DFT results

Formula	Symmetry	Method	Mean free path of electrons at 300 K [nm]
BaLaN$_4$Os$_2$	#123	phonons alone in PBEsol, at 300 K	16.2
SrAg5	P6/mmm	phonons alone in PBEsol, at 300 K	16.8
B$_4$MgTi	#191	phonons alone in PBEsol, at 300 K	29.8
Al$_2$CuRh	#123	phonons alone in PBEsol, at 300 K	16.3
CHf$_2$In MAX phase	-	phonons alone in PBEsol, at 300 K	16.8
Ba$_3$Ge$_4$K	#25	phonons alone in PBEsol, at 300 K	4.4
BaP$_2$Rh$_2$	#139	phonons alone in PBEsol, at 300 K	4.6
PbS$_2$Ti	#166	phonons alone in PBEsol, at 300 K	5.7
S$_2$ScY	#166	phonons alone in PBEsol, at 300 K	4.2
CeLaSi$_4$	#191	phonons alone in PBEsol, at 300 K	4.7
LaRh	#62	phonons alone in PBEsol, at 300 K	7.0
Hf$_2$S	#194	phonons alone in PBEsol, at 300 K	5.5
As$_2$Ir$_2$K	#139	phonons alone in r2SCAN, at 300 K	9.3
C$_4$HfTa$_3$	#166	phonons alone in PBEsol, at 300 K	5.4
S$_2$SnTi	#166	phonons alone in PBEsol, at 300 K	4.6
AlB2-type Al$_2$Th	-	phonons alone in r2SCAN, at 300 K	32.6